orthorhombic ordered Cd2Mg0.5Hg0.5BeTe4 in Imm2, No. 44, under +1.2% shear between [001] and [010]; PBE0; calculated direct band gap: 2.338 eV
triclinic C22H12N2O2S in P-1, No. 2; r²SCAN+D3(BJ); calculated direct band gap: 1.054 eV
hexagonal Hf2N2Se in P63/mmc, No. 194, (0001) plane strained biaxially by +0.8%; HSE06; calculated direct band gap: 2.750 eV
tetragonal B2PAs in I-42d, No. 122, +1.6% axial strain along [001] at fixed cross-section; optB88-vdW; calculated direct band gap: 1.628 eV
cubic TaRb3Te4 in I-43m, No. 217; rSCAN; calculated direct band gap: 1.643 eV
trigonal Ta3NaRb2O9 in P-3m1, No. 164; HSE06; calculated direct band gap: 3.689 eV
Cs2TaOBr5 in I4mm, on the lattice of Cs2TaOCl5; DD-RSH-CAM; calculated direct band gap: 4.234 eV
tetragonal Cs2SeCl2Br4 in I4/mmm, No. 139; HSE06; calculated direct band gap: 3.157 eV
tetragonal CuBaPO4 in I-4, No. 82; r²SCAN; calculated direct band gap: 1.607 eV
C10H8N6 in P21/c, +3.38% shear strain between [100] and [010]; SCAN0; calculated direct band gap: 5.202 eV
trigonal zirconium molybdate (ZrMo2O8) in P-3m1, No. 164, under 4.5 GPa pressure; LDA; calculated direct band gap: 2.996 eV
SrZrWO6 in P312; DD-r²SCANH; calculated direct band gap: 6.062 eV
monoclinic Bi2Ba2O7 in C2/m, No. 12, (010) plane strained biaxially by -1.2%; evGW0@r²SCAN; calculated direct band gap: 3.471 eV
orthorhombic ordered In0.25Al0.75P in Amm2, No. 38, biaxially strained by +2% in the (100) plane, cell otherwise fixed; HSE06; calculated direct band gap: 2.163 eV
trigonal barium tetragermanate (BaGe4O9) in P321, No. 150, (11-20) plane strained biaxially by -1.6%; HSE03; calculated direct band gap: 4.990 eV
BaBiSbB2O7 in R3; SCAN; calculated direct band gap: 3.228 eV
SnGe4Si7 in P3m1, +3% biaxial strain in the (0001) plane; HSE06; calculated direct band gap: 0.416 eV
monoclinic AsFCl2 in Cm, No. 8, under 2 GPa pressure; PBEsol+D3(BJ); calculated direct band gap: 3.143 eV
monoclinic HfBa2Se4 in P21/m, No. 11, under +1.12% shear between [100] and [010]; r²SCANh; calculated direct band gap: 3.097 eV
Rb3K2LiP2 in R-3m; HSE06; calculated direct band gap: 1.593 eV; shear modulus (VRH average): 7.71 GPa; isotropic Young's modulus in the Voigt–Reuss–Hill (VRH) scheme: 19.99 GPa; second-order elastic constant C11: 32.87 GPa; second-order elastic constant C12: 12.94 GPa; second-order elastic constant C13: 4.40 GPa
trigonal SnGaO3 in P-31m, No. 162; DD-r²SCANH; calculated direct band gap: 3.742 eV
tetragonal ordered Hg0.5Zn0.5Se0.25Te0.75 in P-4m2, No. 115; PBEsol0; calculated direct band gap: 1.256 eV; median of the optical transition energies: 5.077 eV
monoclinic C8H8Cl4 in P21/c, No. 14; HSE06+D3; calculated direct band gap: 5.023 eV; hole effective mass (harmonic mean over directions): 1.899 m_e
tetragonal GaFeO4 in I41md, No. 109, (001) plane strained biaxially by +1.6%; OFR2 (remark: doubtful: the gap is so narrow that the bands may be crossed or inverted); calculated direct band gap: 0.246 eV